Pt2SSe [P-4m2], uniaxially strained by -2% along [110] by r2SCANh => computed energy gap 1.21 eV